Computed values

Formula, System, Theory, Remark, Result
MoBr4* + Al* → MoBr3* + AlBr* on Mo(110) (14.3 Al/nm² precoverage), 1.12 nm² of surface per periodic cell, harmonic transition-state theory on RPBE//rev-vdW-DF2, "it may split as it lands; may be too fast, as any rise to the separated fragments isn't counted", "200 °C forward rate constant per site at unit coverages, log10(k/s⁻¹) 9.6; 300 °C forward rate constant per site at unit coverages, log10(k/s⁻¹) 10.2; 400 °C forward rate constant per site at unit coverages, log10(k/s⁻¹) 10.6"
reaction Rh(acac)(cod)* → Rh(CH3C(O)CHC(CH2)O)(cod)* + H* on Rh(111) precovered with 10.2 Si per nm², "1.57 nm² cell, acac: acetylacetonate, cod: 1,5-cyclooctadiene", harmonic transition-state theory on RPBE//rev-vdW-DF2, "a bond is so stretched that an adsorbate may be little more than its pieces; an adsorbed state may be short-lived; may be too fast, as any rise to the separated fragments isn't counted", "200 °C forward rate constant, log10(k/s⁻¹) 0.4; 300 °C forward rate constant, log10(k/s⁻¹) 2.6; 400 °C forward rate constant, log10(k/s⁻¹) 4.2"
the reaction CH3CH(CH3)OH* → CH3CH(CH3)O* + H* on Ru(0001) precovered with 2.9 CH2CHCH2 per nm², 1.02 nm² cell, harmonic transition-state theory on optB88-vdW//rev-vdW-DF2, "the same calculation in rev-vdW-DF2 missed its lab check on clean surfaces' barriers; may be too fast, as any rise to the separated fragments isn't counted", "200 °C forward rate constant, log10(k/s⁻¹) 9.4; 300 °C forward rate constant, log10(k/s⁻¹) 10.0; 400 °C forward rate constant, log10(k/s⁻¹) 10.4"
dissociation of adsorbed CH3CHCH2 into adsorbed CH2CHCH2 and H on Ir(100), -, harmonic transition-state theory on RPBE//rev-vdW-DF2, -, "200 °C forward rate constant, log10(k/s⁻¹) 8.5; 300 °C forward rate constant, log10(k/s⁻¹) 9.2; 400 °C forward rate constant, log10(k/s⁻¹) 9.6; log10(k_rev/s⁻¹) at 300 °C, per site at unit coverages 5.5; common logarithm of the reaction probability per molecule striking the surface from the gas at 300 °C -2.6"